Task: estimate the GGA-PBEsol result for the (11-20) face of CoFeLa2O6 in R-3 (slab thickness = 10.9 Å).
Answer: E_surf 1.15 J/m2

Task: estimate the MACE-MPA-0 (machine-learned potential) result for the (001) face of NiTa2Si2 in C2/m (slab thickness = 8.0 Å).
Answer: E_surf 2.42 J/m2

Task: estimate the r²SCAN result for the (001) face of TaO2 in P21/c (slab thickness = 7.6 Å).
Answer: E_surf 1.38 J/m2

Q: What does vdW-DF-cx give for the (010) surface of CaIr2B2 in Fddd (9.2 Å film) (remark: doubtful: it includes the strain energy of another functional's geometry)?
A: The E_surf is 2.28 J/m2.